Calculated properties

When Sb_6 cluster on Ru(0001) fully covered with H occupying the fcc hollow sites (lowest heaped or upright form) is calculated with r²SCAN+rVV10, the shortest Sb-Sb distance within the cluster is 2.90 Å, the shortest distance to a surface H atom is 2.61 Å, the net Bader charge on the cluster is 1.30 e, the net Hirshfeld spin moment on the cluster is 0.0 μB and the adhesion energy against the free cluster frozen in this shape (positive if bound) is 7.69 eV.